DFT results

## tetragonal RuSr₂LiO₆ in I4/m
SevenNet-l3i5 (machine-learned potential) results
bulk modulus: 99 GPa

## orthorhombic Cd₂Zn₂STe₃ in Cmm2
PET-OMat-S (machine-learned potential) results
bulk modulus: 42 GPa